Simulation summary

PBEsol+DMFT run on hafnium tungsten titanium oxide HfW2TiO8 (Immm), (001)-oriented surface, 6.9 Å film finished: largest local d moment surviving at long times in the paramagnet = 0.227 μB, max. d-shell μ_inst = 1.261 μB, QP mass enhancement = 1.192